Si4Ge2SnC (space group Cm)
functional: LDA
heat of formation: 0.41 eV per atom